Simulation summary

| Crystal | Space group | Case | Theory | Remark | Result |
|---|---|---|---|---|---|
| Hf4CoP | P4/mcc, No. 124 | (101) slab, slab thickness = 4.0 Å | r²SCAN | - | mean NN distance 2.527 Å; z_max − z_min of the slab's atomic positions 2.635 Å; shortest nearest-neighbor distance 2.333 Å |
| RbGeSbBr6 | P312 | neutral Li interstitial, 27-atom cell | AM05 | - | total spin magnetic moment of the cell 1 Bohr magnetons |
| Fe5Pt2PdNi2 | P4/mmm | Co substituting for Pt, 12.5% Co | r²SCAN | - | lattice constant a 2.662 Å; length of lattice vector c 17.96 Å; mean dopant-site bond length (CN = 12) 2.622 Å; ΔV/V (per-atom volumes) -1.030 % |
| CuAuAgZn4 | P2/m, No. 10 | - | r²SCAN | - | mean density of states in a window of roughly ±0.4 eV centred on EF 0.246 states/eV per atom |
| Ca3MnGa3Ge2 | P-62m, No. 189 | - | PBEsol | - | mean density of states in a window of roughly ±0.2 eV centred on EF 0.406 states/eV per atom; spin polarization near the Fermi level -49.86 %; polycrystalline shear modulus in the Voigt-Reuss-Hill approximation 45.93 GPa; Young's modulus E in the Hill approximation 110.5 GPa; elastic tensor component C11 110.6 GPa; elastic tensor component C12 30.75 GPa |
| RuRh7Pt4 | P-3m1, No. 164 | - | PBEsol | - | incompressibility 296 GPa |
| Ta2NbGe2 | P4/mbm, No. 127 | (100) slab, slab thickness = 6.8 Å | LDA | - | mean density of states in a window of roughly ±0.2 eV centred on EF 0.944 states/eV per atom |
| Mg2Pt4AlSi3 | P-4m2, No. 115 | neutral Al antisite on the Mg site (Al_Mg), supercell size: 40 atoms, reference: pure elements | HSE06 | doubtful: it includes the strain energy of another functional's geometry | E_f 1.02 eV |
| PdIn2 | I4/mcm, No. 140 | neutral In antisite on the Pd site (In_Pd), 24-atom supercell | LDA | - | mean density of states in a window of roughly ±0.4 eV centred on EF 0.414 states/eV per atom |
| serrabrancaite (H2MnPO5) | - | S dopant on an O site (S_O) (next to 1 P), 1 out of 20 | r2SCAN+rVV10 | not the ground state; doubtful: it includes the strain energy of another functional's geometry | substitutional energy 3.34 eV |
| YZr4N4 | I4/m, No. 87 | P dopant on a N site (P_N), 1 out of 16 | r2SCAN+D3(BJ) | - | mean density of states in a window of roughly ±0.4 eV centred on EF 0.336 states/eV per atom |
| PdNi2Si4 | R-3m | - | r²SCAN | - | lattice constant a 3.670 Å; length of lattice vector c 24.42 Å |